We ran HISS on antimony substituting for palladium in PdTe2 in P-3m1 (substitution level 1/9) (remark: doubtful) and found that its near-Fermi-level density of states (DOS, window half-width ≈ 0.4 eV) is 0.359 states/eV per atom. We ran r²SCAN on titanium substituting for hafnium in HfZrCr4 in F-43m (substitution level 1/4) and found that its near-Fermi-level density of states (DOS, window half-width ≈ 0.4 eV) is 0.717 states/eV per atom. When a neutral nitrogen-site vacancy (site 4 of 4) in Ga3Al3N4As2 in P3m1 (calculated in a cell of 36 atoms) is calculated with HSEsol, the near-Fermi-level density of states (DOS, window half-width ≈ 0.4 eV) is 0.149 states/eV per atom. When silver substituting for ruthenium (site 2 of 3) in Ru3Co6Cu5 in P3m1 (x_Ag = 11.1%) is calculated with GGA-PBEsol, the near-Fermi-level density of states (DOS, window half-width ≈ 0.4 eV) is 0.940 states/eV per atom, the spin polarisation in the vicinity of the Fermi level is -23.17 % and the largest atomic spin magnetic moment is 1.636 Bohr magnetons. We ran rVV10 on calcium substituting for indium (3-fold site) in In3Se4 in R-3m (substitution level 1/12) (remark: doubtful) and found that its near-Fermi-level density of states (DOS, window half-width ≈ 0.4 eV) is 0.205 states/eV per atom. When a neutral molybdenum-site vacancy in MoPd2 in I4/mmm (calculated in a cell of 27 atoms) is calculated with HSE, the near-Fermi-level density of states (DOS, window half-width ≈ 0.4 eV) is 0.585 states/eV per atom. We ran r2SCAN+rVV10 on Cu substituting for Fe (site 3 of 4) in Mg3NbFe8 in Cm (1 in 24) and found that its near-Fermi-level density of states (DOS, window half-width ≈ 0.4 eV) is 0.678 states/eV per atom, its spin polarisation in the vicinity of the Fermi level is -35.09 %, its net μ_spin per cell is 50.82 Bohr magnetons and its largest atomic spin magnetic moment is 2.714 Bohr magnetons. We ran HSE on RhSn2 in I4/mcm and found that its near-Fermi-level density of states (DOS, window half-width ≈ 0.4 eV) is 0.299 states/eV per atom. When a neutral scandium-site vacancy in Sc2IrCu in Fm-3m (calculated in a cell of 32 atoms) is calculated with GGA-PBEsol, the near-Fermi-level density of states (DOS, window half-width ≈ 0.4 eV) is 0.596 states/eV per atom. We ran r2SCAN+rVV10 on MgCoB in P4/nmm and found that its near-Fermi-level density of states (DOS, window half-width ≈ 0.4 eV) is 0.252 states/eV per atom. We ran HSE on a neutral hafnium-site vacancy in Sc4HfN4 in R-3m (calculated in a cell of 36 atoms) and found that its near-Fermi-level density of states (DOS, window half-width ≈ 0.4 eV) is 0.254 states/eV per atom. When a neutral Rb vacancy in RbMnAs in P4/nmm (24-atom cell) is calculated with optB88-vdW, the near-Fermi-level density of states (DOS, window half-width ≈ 0.4 eV) is 0.558 states/eV per atom, the net μ_spin per cell is 0.000 Bohr magnetons and the largest atomic spin magnetic moment is 3.151 Bohr magnetons. When Sc3In3Sb2Te4 in P-1 is calculated with WC, the near-Fermi-level density of states (DOS, window half-width ≈ 0.4 eV) is 0.317 states/eV per atom. We ran HISS on a neutral nitrogen-site vacancy (site 4 of 4) in Ti4Nb3N7 in C2/m (calculated in a cell of 42 atoms) and found that its near-Fermi-level density of states (DOS, window half-width ≈ 0.4 eV) is 0.270 states/eV per atom. When manganese substituting for nickel in Ni2B in I4/mcm (substitution level 1/16) is calculated with GGA-PBEsol, the near-Fermi-level density of states (DOS, window half-width ≈ 0.4 eV) is 0.662 states/eV per atom, the spin polarisation in the vicinity of the Fermi level is -3.59 %, the net μ_spin per cell is 2.917 Bohr magnetons and the largest atomic spin magnetic moment is 2.154 Bohr magnetons. We ran SOGGA on lutetium substituting for iridium (site 1 of 2) in FeIr3 in P4/mmm (substitution level 1/24) and found that its near-Fermi-level density of states (DOS, window half-width ≈ 0.4 eV) is 1.068 states/eV per atom, its net μ_spin per cell is 0.001 Bohr magnetons and its largest atomic spin magnetic moment is 2.361 Bohr magnetons. We ran GGA-PBEsol on magnesium substituting for iridium in A15 Ti3Ir (substitution level 1/8) and found that its near-Fermi-level density of states (DOS, window half-width ≈ 0.4 eV) is 1.332 states/eV per atom. We ran r²SCAN on Zn substituting for Ga in MnRuFeGa in R3m (1 in 8) and found that its near-Fermi-level density of states (DOS, window half-width ≈ 0.4 eV) is 0.727 states/eV per atom, its spin polarisation in the vicinity of the Fermi level is -2.42 %, its net μ_spin per cell is 2.629 Bohr magnetons and its largest atomic spin magnetic moment is 3.493 Bohr magnetons. When Mn2Co2Ni2Au2N in Fmmm is calculated with HSE, the near-Fermi-level density of states (DOS, window half-width ≈ 0.4 eV) is 0.232 states/eV per atom, the spin polarisation in the vicinity of the Fermi level is -10.20 % and the largest atomic spin magnetic moment is 3.608 Bohr magnetons. We ran LDA on LaY3Ag2 in P4/mmm and found that its near-Fermi-level density of states (DOS, window half-width ≈ 0.4 eV) is 1.112 states/eV per atom. We ran HSE on Mg3La3Au2In in P31m and found that its near-Fermi-level density of states (DOS, window half-width ≈ 0.4 eV) is 0.630 states/eV per atom. When Cr2GaC MAX phase is calculated with HISS, the near-Fermi-level density of states (DOS, window half-width ≈ 0.4 eV) is 0.263 states/eV per atom. When a neutral magnesium-on-yttrium antisite defect in MgY2ScC in P4/mmm (calculated in a cell of 40 atoms) is calculated with HISS, the near-Fermi-level density of states (DOS, window half-width ≈ 0.4 eV) is 0.572 states/eV per atom. When copper substituting for platinum in Y2PtSi3 in P6/mmm (substitution level 1/4) is calculated with r²SCAN, the near-Fermi-level density of states (DOS, window half-width ≈ 0.4 eV) is 0.315 states/eV per atom.